r2SCAN predicts that LiMgPt2 (space group I4/mmm) has a crystallographic density Dx of 12.09 g/cm^3, a signed distance to the hull of all other phases (positive above) of 32 meV per atom, an energy of cohesion of 4.41 eV per atom and a N(EF) of 0.27 per eV per atom. r2SCAN predicts that TaPtGa (space group F-43m) has a computed smallest direct band-gap energy Eg,dir of 1.27 eV. r²SCAN+rVV10 predicts that FeRuSi (space group P3m1) has a volume per atom of 11.9 Å³/atom. DD-r²SCANH gives Be3H4ClF (space group P1) a computed energy gap of 9.22 eV. an independent-particle absorption spectrum (r²SCAN, shifted to HSE06's gap) predicts that Na4SrP2 (space group R-3m) (gap: HSE06, wavelength: 589, thickness: 500) has a computed offset of the absorption edge above Eg of 0.07 eV, a refractive index at a wavelength of 589 nm of 3.06 and a double refraction for 589 nm light of 0.190. r2SCAN gives Fe2RhPd (space group I4/mmm) a net magnetic moment μ of 1.96 μ_B/atom. r2SCAN gives CuCrHfSe4 (space group Imma) a computed energy gap of 0.26 eV. r²SCAN+rVV10 predicts that CsFePO4 (space group Pnma) has a volume per atom of 16.8 Å³/atom.